[r2SCAN] wurtzite GaN (P63mc), B on Ga's site next to interstitial N, charge +3 (remark: such values missed their lab check, which had only other elements): initial-state Ga 2p core-level binding-energy shift relative to the perfect crystal, averaged over 2 atoms 3.1 Å from the defect center = 1.35 eV, initial-state Ga 2p core-level binding-energy shift relative to the perfect crystal, averaged over 2 atoms 3.2 Å from the defect center = 1.67 eV, initial-state chemical shift of the gallium 2p binding energy, referenced to the perfect host, for the atom with the 3rd highest value among 3 distinct kinds located 3.3 Å from the centre of the defect = 0.98 eV, initial-state Ga 2p BE shift vs. pristine bulk (2-atom average, 3.3 Å from defect center, 2nd highest value of 3 site types there) = 1.12 eV, initial-state Ga 2p core-level binding energy shift relative to pristine bulk, averaged over 3 atoms at 3.3 Å from the defect center (highest value among 3 inequivalent site types at that distance) = 1.47 eV, initial-state ΔBE(Ga 2p) vs. defect-free crystal (single atom at r = 3.4 Å from defect center) = 1.44 eV